DFT results

Task: estimate the r²SCAN result for interstitial H in Hf2V3N5 (C2/m).
Answer: interstitial hydrogen binding energy -1.77 eV, effective volume of one added hydrogen atom 4.3 Å3 and change in total magnetization of the cell upon insertion of one H atom 0.99 μB

Task: estimate the r²SCAN result for a H interstitial in Mg21Ta10N30 (magnesium tantalum nitride) (Cm).
Answer: interstitial hydrogen binding energy -1.38 eV, effective volume of one added hydrogen atom 8.4 Å3 and change in total magnetization of the cell upon insertion of one H atom 0.00 μB

Q: What does r²SCAN give for a H interstitial in Li3Ca3Nd3Mg17Zn3 (R3m) (remark: in a cell of 29 atoms)?
A: The interstitial hydrogen binding energy is 1.04 eV and the effective volume of one added hydrogen atom is -0.2 Å3.

Task: estimate the r²SCAN result for a H interstitial in Y-Ni-Pd compound Y3NiPd (P2/m).
Answer: interstitial hydrogen binding energy 1.02 eV, effective volume of one added hydrogen atom 1.2 Å3 and change in total magnetization of the cell upon insertion of one H atom -0.36 μB

Q: What does r²SCAN give for a H interstitial in TaMo5N9 (tantalum molybdenum nitride) (Cm) (remark: in a cell of 30 atoms)?
A: The interstitial hydrogen binding energy is 1.12 eV and the effective volume of one added hydrogen atom is 1.3 Å3.

Q: What does r²SCAN give for a H interstitial in antiperovskite Nd3SnN (remark: 4f moments left out)?
A: The interstitial hydrogen binding energy is -0.02 eV, the effective volume of one added hydrogen atom is 2.6 Å3 and the change in total magnetization of the cell upon insertion of one H atom is 0.00 μB.

Q: What does r²SCAN give for a H interstitial in Pt2SnSb (platinum tin antimonide) (Pmmn)?
A: The interstitial hydrogen binding energy is -0.97 eV, the effective volume of one added hydrogen atom is 5.0 Å3 and the change in total magnetization of the cell upon insertion of one H atom is 0.00 μB.

Task: estimate the r²SCAN result for a H interstitial in ZrTiN2 (zirconium titanium nitride) (R-3m).
Answer: interstitial hydrogen binding energy -1.40 eV, effective volume of one added hydrogen atom 2.5 Å3 and change in total magnetization of the cell upon insertion of one H atom 0.00 μB